Simulation summary

Q: What does r2SCAN give for a substitutional fluorine impurity at the sulfur site (6-fold site) in hexagonal Nb3S4 (P63/m, no. 176) (1 in every 16 substituted)?
A: The density of states within about 0.4 eV of the Fermi level is 0.407 states/eV per atom.